First-principles data

Mg2ScNbN4 (space group No. 10) was studied in HSE, where its calculated minimum direct band gap equals 1.09 eV and its calculated electronic band gap Eg with SOC included equals 1.09 eV. C19H14Cl2O3 (space group No. 4) was studied in r2SCAN+rVV10, where its effective mass of holes in the b direction equals 22 m₀.